Simulation summary

Task: estimate the PBE+D3(BJ) result for monoclinic LuNbSe6 in Pm (external pressure of 3 GPa).
Answer: longest distance from Se to its first shell of neighbours 2.835 Å and change in volume -5.638 %

Task: estimate the PET-OMAD-S (machine-learned potential) result for rhombohedral NbTiN2 in R3m.
Answer: formation energy -1.2 eV/atom